DFT results

CaRuInGe$_2$ in C2/m / r²SCAN / volume 21 Å^3/atom
Cu$_3$PSe$_2$S$_2$ in Pmn2$_1$ / r²SCAN / volume 19 Å^3/atom
Ta$_7$Si in Pm$\bar{3}$ / r²SCAN / volume 18 Å^3/atom
La$_3$TiO$_6$ in P$\bar{1}$ / r2SCAN+U / volume 16 Å^3/atom
FeHSe$_2$ in Pca2$_1$ / r²SCAN / volume 17 Å^3/atom
ordered FeGe$_{0.5}$Si$_{0.5}$ in P2$_1$ / r²SCAN / volume 12 Å^3/atom
NbMnC$_2$ in R$\bar{3}$m / r²SCAN / volume 10 Å^3/atom
Sc(AsF$_6$)F$_2$ in P2$_1$2$_1$2$_1$ / r2SCAN+rVV10 / volume 14 Å^3/atom
Fe$_4$Mo$_3$O$_{15}$ in R3 / r2SCAN+U / volume 17 Å^3/atom
Ba2GeSiP4 in P41212 / r²SCAN / volume 25 Å^3/atom
CsFeMoO$_5$ in P3$_1$ / r²SCAN / volume 21 Å^3/atom
CrTcO$_4$ in I4$_1$md / r²SCAN / volume 10 Å^3/atom